formula; case; method; remark; result
bare copper(111); "reaction Ru(PhEt)(Et-chd) → Ru(Et-chd)* + PhEt* (Ru(PhEt)(Et-chd) = (1-ethyl-1,4-cyclohexadiene)(ethylbenzene)ruthenium) at a full inhibitor layer of butanethiol (bound by BuSH → C4H9S* + ½ H2; 6.1 per nm²), less one molecule per cell,, 1.48 nm² surface unit cell, gas-phase pressure of 10 Pa"; transition-state theory on optB88-vdW//r2SCAN+rVV10; "not checked against measurements; a surface atom is drawn up, over an unknown barrier; from a constrained structure, not a true saddle; the inhibitors move aside, over an unknown barrier; with estimated vibrations"; log10 of the surface reaction rate constant relative to the adsorbed state, k in s⁻¹, T = 250 °C -13.4
bare molybdenum(110); "reaction Mo(CO)6 → Mo(CO)5* + CO* at a full inhibitor layer of bis(dimethylamino)dimethylsilane (bound by SiMe2(NMe2)2 → SiC6H17N2* + ½ H2; 2.0 per nm²), 1.54 nm² surface unit cell, gas-phase pressure of 10 Pa"; transition-state theory on rev-vdW-DF2//r2SCAN+rVV10; "not checked against measurements; from a constrained structure, not a true saddle; the inhibitors move aside, over an unknown barrier; the top may be a constrained point on the way into the layer; with estimated vibrations"; "log10 of the surface reaction rate constant relative to the adsorbed state, k in s⁻¹, T = 250 °C 1.5; log10(k_−1/s⁻¹) for the reverse step at 250 °C -17.9; log10 γ (γ = reaction probability per collision) at 250 °C -11.8"